| Formula | Space group | Theory | Remark | Result |
|---|---|---|---|---|
| MoMnBr₅ | No. 15 | DFT-HSE06 | - | maximum local spin moment 4.503 μB |
| Hf₃Cr₂In₃ | No. 71 | DFT-PBEsol | not the ground state | DOS near E_F (about ±0.2 eV) 0.867 states/eV per atom; spin polarization ratio near the Fermi energy -19.29 %; G_Hill 48.22 GPa; modulus of elasticity (Hill average) 126.4 GPa; maximum local spin moment 2.051 μB; ν (Hill average) 0.311 |